Calculated properties

With GGA-PBEsol, we obtain for Hf<sub>6</sub>Rh<sub>4</sub>TiZr (space group I4mm, #107) a longitudinal speed of sound in a polycrystal of 4.424 km/s, a transverse speed of sound in a polycrystal of 2.276 km/s and an elastic Debye temperature of 290.4 K.

With PET-OMAD-S (machine-learned potential), we obtain for CuGeSb (space group P2<sub>1</sub>3, #198) a longitudinal speed of sound in a polycrystal of 3.675 km/s, a transverse speed of sound in a polycrystal of 1.308 km/s and an elastic Debye temperature of 165.7 K.

With PET-OMAD-S (machine-learned potential), we obtain for Ba<sub>2</sub>GaO<sub>6</sub>V (space group Fm-3m, #225) a longitudinal speed of sound in a polycrystal of 6.496 km/s, a transverse speed of sound in a polycrystal of 3.686 km/s and an elastic Debye temperature of 530.6 K.

Calculations on GaRhV<sub>6</sub> (space group Pm-3, #200) with PET-OMat-S (machine-learned potential) yield a longitudinal speed of sound in a polycrystal of 6.335 km/s, a transverse speed of sound in a polycrystal of 3.320 km/s and an elastic Debye temperature of 462.6 K.

Calculations on Sc3HfZr2Ir6 (space group C2/m) with GGA-PBEsol yield a longitudinal speed of sound in a polycrystal of 4.659 km/s, a transverse speed of sound in a polycrystal of 2.312 km/s and an elastic Debye temperature of 301.8 K.

Calculations on Ti2WPt (space group Fm-3m) with EAM (force field) yield a longitudinal speed of sound in a polycrystal of 4.908 km/s, a transverse speed of sound in a polycrystal of 2.231 km/s and an elastic Debye temperature of 292.3 K.

With GGA-PBEsol, we obtain for AgAuCuSbSe4 (space group I-4) a longitudinal speed of sound in a polycrystal of 3.439 km/s, a transverse speed of sound in a polycrystal of 1.347 km/s and an elastic Debye temperature of 155.5 K.

Calculations on HgIn2Te3Se (space group Cm) with GGA-PBEsol yield a longitudinal speed of sound in a polycrystal of 2.758 km/s, a transverse speed of sound in a polycrystal of 1.498 km/s and an elastic Debye temperature of 154.9 K.

With PET-OMat-S (machine-learned potential), we obtain for Ni<sub>4</sub>ScTi (space group F-43m, #216) a longitudinal speed of sound in a polycrystal of 6.009 km/s, a transverse speed of sound in a polycrystal of 3.132 km/s and an elastic Debye temperature of 443.2 K.

Calculations on Ti2WNi (space group Fm-3m) with EAM (force field) yield a longitudinal speed of sound in a polycrystal of 4.963 km/s, a transverse speed of sound in a polycrystal of 2.301 km/s and an elastic Debye temperature of 307.7 K.

With WC, we obtain for BiInMg (space group F-43m, #216) a longitudinal speed of sound in a polycrystal of 2.932 km/s, a transverse speed of sound in a polycrystal of 1.366 km/s and an elastic Debye temperature of 148.6 K.

With LDA, we obtain for AlB<sub>2</sub>GaP<sub>4</sub> (space group Amm2, #38) a longitudinal speed of sound in a polycrystal of 8.373 km/s, a transverse speed of sound in a polycrystal of 4.950 km/s and an elastic Debye temperature of 656.4 K.

Calculations on IrSrZn (space group Imma, #74) with GGA-PBEsol yield a longitudinal speed of sound in a polycrystal of 3.816 km/s, a transverse speed of sound in a polycrystal of 1.900 km/s and an elastic Debye temperature of 238.1 K.

Calculations on S<sub>3</sub>SeTeZn<sub>5</sub> (space group Cm, #8) with r²SCAN yield a longitudinal speed of sound in a polycrystal of 4.809 km/s, a transverse speed of sound in a polycrystal of 2.586 km/s and an elastic Debye temperature of 307.7 K.

Calculations on Cr3WCu4Al4 (space group I4mm) with GGA-PBEsol yield a longitudinal speed of sound in a polycrystal of 6.164 km/s, a transverse speed of sound in a polycrystal of 3.385 km/s and an elastic Debye temperature of 481.9 K.

Calculations on Au<sub>5</sub>NiPd<sub>2</sub> (space group C222, #21) with GGA-PBEsol yield a longitudinal speed of sound in a polycrystal of 3.848 km/s, a transverse speed of sound in a polycrystal of 1.642 km/s and an elastic Debye temperature of 221.2 K.